{"compound": "Na2LaTlI6", "space_group": "R3", "method": "r2SCAN+D4", "lowest optical phonon at the zone centre (negative if imaginary) [cm⁻¹]": 25.70, "mean electronic relative permittivity": 3.800, "long-wavelength refractive index (mean over directions)": 1.950, "birefringence (extraordinary less ordinary index)": -0.001}
{"compound": "InAl4N2P3", "space_group": "R3m", "method": "r²SCAN", "lowest optical phonon at the zone centre (negative if imaginary) [cm⁻¹]": 60.79}
{"compound": "Na2BaSrSb2", "space_group": "P-4m2", "method": "GGA-PBEsol", "lowest optical phonon at the zone centre (negative if imaginary) [cm⁻¹]": 53.33, "mean electronic relative permittivity": 6.958, "long-wavelength refractive index (mean over directions)": 2.638}
{"compound": "NaIrSe2", "space_group": "P-3m1", "method": "LDA", "lowest optical phonon at the zone centre (negative if imaginary) [cm⁻¹]": 127.2}